{"compound": "reaction Si(CH3)2(N(CH3)2)* → N(CH3)2* + Si(CH3)2* on W(110)", "method": "optB88-vdW//rev-vdW-DF2", "remark": "not checked against measurements", "reaction energy for separately adsorbed reactants and products [eV]": -0.02}
{"compound": "gaseous IrH(CO)⁺", "system": "doublet, cation of: carbonylhydridoiridium", "method": "ωB97X-D3(BJ)", "ZPVE [eV]": 0.430}